compound; system; theory; quadrupole coupling eQVzz/h of ¹⁴N [MHz]; net spin on the atom (in its Voronoi cell) [electrons]
aluminium nitride; Sc replacing Al complexed with a N-site vacancy (ScAl–VN), charge +2, spin 1/2, about Cs symmetry, nucleus: N with 4 Al at 1.84 to 1.93 Å, 3.55 Å from the atom with the most spin, mean of 2 alike; r2SCAN on HSE06 geometries; 0.65; 0.022